Calculated properties

When the reaction Zr(C2H5)* + F* + C2H6(g) → Zr(C2H5)2* + HF(g) at a top Zr atom (originally bonded to 6 F) on β-ZrF4(100) (1.54 nm² cell) is calculated with r2SCAN+rVV10 (remark: not checked against measurements), the ΔE_uptake of the ligand is 2.77 eV.

We ran HSE06-D3(BJ)//r2SCAN+rVV10 on the reaction Zn* + F* + C2H6(g) → Zn(C2H5)* + HF(g) at a top Zn atom (originally bonded to 5 F) on ZnF2(110) (1.65 nm² supercell) (remark: not checked against measurements; a state may be metastable) and found that its ΔE_uptake of the ligand is 2.09 eV.

When the reaction Ti(HCOO)3* + HCOOH(g) → Ti(HCOO)4* + H* (on O) at a top Ti atom (originally bonded to 5 O) on bare anatase TiO2(101) (1.55 nm² cell) is calculated with r2SCAN+rVV10 (remark: not checked against measurements; a state may be metastable; the last uptake includes an O atom's return to its site), the ΔE_uptake of the ligand is -1.13 eV.

When the reaction Hf(PMe3)* + PMe3(g) → Hf(PMe3)2* at a top Hf atom (originally bonded to already come out onto the surface, 6.3 Å from its site, and has 6 F) on fluorinated (-111)-oriented slab of monoclinic HfO2 with 18.3 × 10¹⁴ fluorine atoms per cm² (surface: rebuilt, cell area: 1.31 nm²) is calculated with RPBE//r2SCAN+rVV10 (remark: not checked against measurements; a state may be metastable; the surface has many rebuilt forms, and lower ones may exist; the surface is metastable, as it has a lower form), the ΔE_uptake of the ligand is -0.34 eV.

We ran HSE06-D3(BJ)//r2SCAN+rVV10 on the reaction HfBr3* + Cl* + HBr(g) → HfBr4* + HCl(g) at a top Hf atom (originally bonded to 4 O and 3 Cl) on chlorinated monoclinic HfO2(-111) surface at a Cl coverage of 9.2 nm⁻² (1.31 nm² supercell) (remark: not checked against measurements; includes the strain of a crowded layer; may include a rearrangement of the surface) and found that its ΔE_uptake of the ligand is -0.12 eV.

We ran rev-vdW-DF2//r2SCAN+rVV10 on the reaction Al(acac)* + F* + Hacac(g) → Al(acac)2* + HF(g) at the added Al atom (originally bonded to 5 F) on α-AlF3(01-12) carrying one AlF3 adspecies (1.92 nm² supercell) (remark: not checked against measurements; a state may be metastable) and found that its ΔE_uptake of the ligand is -0.59 eV.

We ran HSE06-D3(BJ)//r2SCAN+rVV10 on the reaction La* + F* + HCOOH(g) → La(HCOO)* + HF(g) at a top La atom (originally bonded to 9 F) on LaF3(0001) (1.33 nm² supercell) (remark: not checked against measurements) and found that its ΔE_uptake of the ligand is -0.05 eV.

We ran HSE06-D3(BJ)//r2SCAN+rVV10 on the reaction Mg(NH3)* + NH3(g) → Mg(NH3)2* at a top Mg atom (originally bonded to 5 Cl) on MgCl2(10-14) (1.56 nm² supercell) (remark: not checked against measurements; a state may be metastable) and found that its ΔE_uptake of the ligand is -0.73 eV.

We ran RPBE//r2SCAN+rVV10 on the reaction HfH2* + F* + SiH4(g) → HfH3* + SiH3F(g) at a top Hf atom (originally bonded to 6 F) on non-crystalline HfF4 (1.39 nm² supercell) (remark: not checked against measurements; includes a rearrangement of the surface; one site of one small amorphous model) and found that its ΔE_uptake of the ligand is 0.47 eV.

We ran RPBE//r2SCAN+rVV10 on the reaction Al(acac)* + F* + Sn(acac)2(g) → Al(acac)2* + SnF(acac)(g) at a top Al atom (originally bonded to 3 O and 3 F) on fluorinated α-Al2O3(0001) with 15.3 F/nm² (1.37 nm² supercell) (remark: not checked against measurements; a state may be metastable) and found that its ΔE_uptake of the ligand is -1.12 eV.

We ran ωB97M-V//r2SCAN+rVV10 on the reaction Si* + F* + HBr(g) → SiBr* + HF(g) at a top Si atom (originally bonded to 3 O and 1 F) on alpha-cristobalite SiO2 (101) surface bearing 4.9 F per square nanometre (1.63 nm² supercell) (remark: not checked against measurements) and found that its ΔE_uptake of the ligand is 0.57 eV.

When the reaction Zr* + F* + Ga(NMe2)3(g) → Zr(NMe2)* + GaF(NMe2)2(g) at the added Zr atom (originally bonded to 6 F) on β-ZrF4(100) bearing one additional ZrF4 unit (1.54 nm² supercell) is calculated with RPBE//r2SCAN+rVV10 (remark: not checked against measurements), the ΔE_uptake of the ligand is 0.16 eV.